Calculated properties

According to DFT-PBEsol, MgGa2 (space group No. 74) has a phonon contribution to the resistivity at T = 300 K along the best-conducting axis of 15.55 μΩ cm, an electrical resistivity anisotropy ratio (max/min) of 1.53, a resistivity due to phonon scattering at 77 K, calculated with Ziman's formula of 3.97 μΩ cm, a temperature coefficient of resistivity (TCR) due to electron-phonon scattering at 300 K of 0.34 % per K, a Drude transport lifetime τtr at T = 300 K of 4.3 fs and an unscreened plasma energy ħω_p calculated with the PBEsol functional of 7.86 eV. At the DFT-r2SCAN level, ReGa2Ge (space group No. 136) shows a D_calc of 9.02 g cm⁻³, a formation energy with respect to competing phases of 24 meV/atom and an energy of cohesion of 4.36 eV atom⁻¹. As measured, Na3VO4 (cubic) has a density of 2.722 g/cm³. According to DFT-r2SCAN, Na3VO4 (space group No. 215) has a D_calc of 2.61 g cm⁻³, a formation energy with respect to competing phases of 42 meV/atom and an energy of cohesion of 4.71 eV atom⁻¹. According to linear response in PBEsol, B2 YZn (space group Pm-3m) has an electron-phonon coupling strength of 0.71.